DFT results

Compound	Case	Theory	Remark	Core-level N 1s binding-energy shift (relative to N bonded to 2 H and N in gaseous N2H4) [eV]
α-cristobalite SiO2(101) with 4.9 single silanols per nm²	N atom (in C7H14HfN3; bonded to H, N and Hf; accepting an H bond from O, donating an H bond to O) of the adsorbed product of the step O-Hf(C5H5)(NMe2)2* + N2H4 → O-Hf(C5H5)(NMe2)(NHNH2)* + HNMe2 (earlier: HfCp(NMe2)3 binds at O-H and loses NMe2 as HNMe2), coverage 0.61 per nm²	HSE06 ΔSCF on r²SCAN+rVV10 geometries	not checked against measurements; the product may have lower forms	-1.38